Calculated properties

formula & space group & theory & min. optical phonon freq. at Γ (imag. as negative) [1/cm] & electron-phonon interaction constant lambda & electron mean free path λ (300 K) [nm] \\
\hline
ZrWMo2 & Fm-3m & DFT-PBEsol & 178.7 & 0.344 & 10.81 \\